Calculated properties

crystal	symmetry	case	theory	remark	CBM depth below vacuum [eV]
Ga₂NP	R3m, No. 160	(11-20) surface plane, 3.5 Å film	PBEsol	-	3.34
ordered InSe₀.₇₅S₀.₂₅	Cm, No. 8	ultrathin sheet, 1 layer	HSE06@PBE	doubtful	4.05